{"compound": "TlMn3I8", "space_group": "R-3m, rhombohedral", "method": "DFT-HSE06", "computed band gap E_g [eV]": 0.0}
{"compound": "Mn3O4F2", "space_group": "P-1, triclinic", "method": "DFT-HSE06", "computed band gap E_g [eV]": 2.3}